First-principles data

α-Ti | LDA | lowest optical phonon at the zone centre (negative if imaginary) 111.8 cm⁻¹
SrMgMnPt2 (I-4m2) | HSE06 (remark: not the ground state) | theoretical band gap 0.00 eV
Al4P3N (R3m) | PET-MAD-S 1.6 (machine-learned potential) | bulk modulus 96 GPa
VMnIrNi (Pmmm), +2% uniaxial strain along [100] | GGA-PBEsol (remark: doubtful) | volume 12.1 Å³/atom
Mg3ZnSe4 (P-43m) | r²SCAN | lowest optical phonon at the zone centre (negative if imaginary) 79.10 cm⁻¹ | mean electronic relative permittivity 4.702 | long-wavelength refractive index (mean over directions) 2.168 | birefringence (extraordinary less ordinary index) 0.000
ZnHfN2 (P3m1), +4.5% uniaxial strain along [0001], other dimensions held | DD-r2SCANH | theoretical band gap 3.27 eV
Ga2AlN2P (Imm2), +0.5% biaxial strain in the (100) plane | r2SCAN+D4 | theoretical smallest direct gap 0.617 eV
BeZnGe2P2As2 (P1) | PET-OMAD-S+D3(BJ) (machine-learned potential) | shear modulus (Hill average) 47.12 GPa | Young's modulus (Hill average) 118.4 GPa | highest zone-centre vibration of the computed cell 600.4 cm⁻¹ | energy of mixing from BeGePAs and ZnGePAs in the Cc structure 6.364 meV/atom | Poisson's ratio (Hill average) 0.257 | longitudinal speed of sound in a polycrystal 5.530 km/s
15R-ZnS, +1.6% biaxial strain in the (0001) plane | AM05+U | energy relative to the unstrained cell 4.481 meV/atom | mean in-plane stress, positive in tension 2.393 GPa
PtCu3 (C2/m), on the lattice of PtAu3 | r²SCAN | mean distance to the nearest neighbour 2.701 Å | mean distance from the Cu site to its 12 nearest neighbours 2.903 Å
RbSbCl3F (P1) | GGA-PBEsol | density 3.019 g/cm³ | mean distance to the nearest neighbour 2.468 Å | lattice constant a 4.693 Å | lattice constant b 5.453 Å | lattice constant c 8.299 Å | mean distance from the Sb site to its first shell of neighbours 1.969 Å
Cu2CdGeS3Se (Cm) | PET-OMat-S (machine-learned potential) | bulk modulus 65 GPa